First-principles data

compound; symmetry; system; theory; remark; result
the reaction Ru(tmm)(CO)2* → Ru(tmm)(CO)* + CO* on Ru(10-11); -; tmm: trimethylenemethane; r2SCAN+rVV10//rev-vdW-DF2; this method puts whole depositions too far uphill; reaction energy (each species adsorbed separately) -0.39 eV
m-HfO2; -; Cr_Hf defect, charge +1, spin 1/2, about C1 symmetry, nucleus: O with 1 Cr at 2.07 Å and 3 Hf at 2.17 to 2.29 Å, 2.07 Å from the atom with the most spin; PBEsol on HSE06 geometries; -; "isotropic ¹⁷O hyperfine coupling a 0.17 MHz; axial ¹⁷O hyperfine coupling b (A∥ = a + 2b) 2.80 MHz; quadrupole coupling eQVzz/h of ¹⁷O -2.46 MHz; net spin on the atom (in its Voronoi cell) 0.007 electrons"
reaction CH* → C* + H* on N-terminated ε-TaN(10-11); -; -; rev-vdW-DF2; -; "C-H distance in the transition state (breaking bond) 1.90 Å; magnitude of the transition state's imaginary frequency (rigid slab) 714 cm-1; net Bader charge on the adsorbate in the transition state -1.44 e; zero-point correction to the forward barrier -0.13 eV"
neutral B atom interacting with a neutral Br atom in vacuum; -; sign convention: + for a positive Br end, state: lowest found; scalar-relativistic r2SCAN; -; "dipole moment (1.5 Å apart) 3.93 D; dipole moment (1.6 Å apart) 3.41 D"
diamond-cubic Ge; Fd-3m; Re on Ge's site, net spin 1 μB at charge 0 and 0 μB at charge -1; DFT-HSE06; such energies were too low in their lab check; "vertical emission energy if radiative (electron capture at charge 0) 0.62 eV; vertical photoionization energy (electron release from charge -1) 0.72 eV; vertical emission energy if radiative (hole capture at charge -1) 0.07 eV; vertical photoionization energy (hole release from charge 0) 0.17 eV"
rutile O2Ti; -; Mo_i defect; DFT-r2SCAN; "the spin is unsure; a lower state may be missing; the guest may have taken a host atom's site"; unpaired electrons (charge +5) 1
β-Si3N4(0001) with OH at 6.0 × 10¹⁴ cm⁻² and NH at 6.0 × 10¹⁴ cm⁻²; -; ordered monolayer of the silanetriol C12H12O3Si (O-H* + R-Si(OH)3 → O-Si(OH)2R* + H2O, R = biphenyl-4-yl); r2SCAN+rVV10 on rev-vdW-DF2 geometries; "not checked against measurements; the silanes aren't cross-linked; a small difference, which magnifies errors"; reaction energy per added molecule (on going from 2.00 to 4.00 per nm², negative if favourable) -0.7 eV
Si; -; Ca_i defect, lowest formation energy configuration for each q; DFT-r2SCAN; "the spin is unsure; one charge would lose its carrier to a band"; "transition level above valence band (+1/0) 0.80 eV; pressure coefficient of the transition level's height above the valence band (+1/0) -18 meV/GPa; pressure coefficient of the transition level's depth below the conduction band (+1/0) 0 meV/GPa"
atomic Kr (one atom) on free-standing graphene with a single-ring hexavacancy lined by 6 O atoms in place of its rim carbons; -; at the saddle point for passage through the sheet; r2SCAN+rVV10; -; "deformation energy of the sheet 0.04 eV; net spin moment 0.00 μB"
InGaZnO4 in the amorphous state; -; "O atom (bonded to 1 In and 2 Zn; 3.77 Å from the defect) at an O vacancy holding two H (charge +2; as one H on metal and a hydroxyl; the missing O was bonded to 3 In; nearest metals In at 2.0 Å, In at 2.1 Å, In at 2.3 Å, Zn at 3.1 Å and In at 3.2 Å)"; DFT-r2SCAN; "such values missed their lab check; a learned potential made the glass; the sign means little, as η is near 1"; "quadrupole coupling C_Q of ¹⁷O 5.55 MHz; field-gradient asymmetry η 0.93"
α-cristobalite SiO2(101) with 4.9 single silanols per nm²; -; "Cl atom (in Cl3HOW; bonded to W; one of 2 alike) of the adsorbed product of the step O-WCl4* + H2O → O-WCl3(OH)* + HCl (earlier: WCl5 binds at O-H and loses Cl as HCl), coverage 0.61 per nm²"; PBEsol ΔSCF on r2SCAN+rVV10 geometries; "its lab check passed, but had no case like this; the product may have lower forms"; core-level Cl 2p3/2 binding energy (from the vacuum level of the adsorbate-free surface, calibrated to one measured line) 204.80 eV
O⁺ fragment ion production via e⁻ + WO3 → WO2 + O⁺ + 2e⁻ in the gas phase; -; -; B2GP-PLYP-D3(BJ)//ωB97X-D3(BJ); not checked against measurements; thermochemical threshold energy at 0 K 19.99 eV
wurtzite GaN co-doped with Mg (6.25% of cation sites) and Mo (2.08% of cation sites); -; fully relaxed, single Ga44Mg3MoN48 SQS; DFT-PBEsol; the same calculation in HSE06 missed its lab check; computed band gap (counting any defect levels) 1.04 eV
loss of one H atom from adsorbed CHCCH to the Co/Si-terminated CoSi2(110) surface, leaving CHCC* and H*; -; -; r2SCAN+rVV10//rev-vdW-DF2; the same calculation in rev-vdW-DF2 missed its lab check; activation barrier from the adsorbed reactant 0.75 eV
layered-hexagonal ZnO with zero layer buckling imposed; -; in-plane lattice fixed to that of wurtzite (0001) at +2% biaxial strain; r2SCAN+rVV10; -; "mean Bader charge of Zn 1.31 e; mean Bader charge of O -1.31 e"
aqueous cleavage of the Si-C bond of Si(OH)3-CH2OH (a cluster model of a low-k film, as made or after a plasma) by water; -; associative pathway in pure water, 3 extra explicit H2O; PBE0-D3(BJ)/SMD//B3LYP-D4; this method missed its lab check; "Gibbs energy of the reactant complex relative to the separated reactants (25 °C) 7.1 kJ/mol; Gibbs energy of the intermediate relative to the separated reactants (adduct, 25 °C) 79.0 kJ/mol; Gibbs energy of the second transition state relative to the separated reactants (Si-C breaks and H transfer, 25 °C) 169.9 kJ/mol; Gibbs energy of the product complex relative to the separated reactants (25 °C) -104.1 kJ/mol"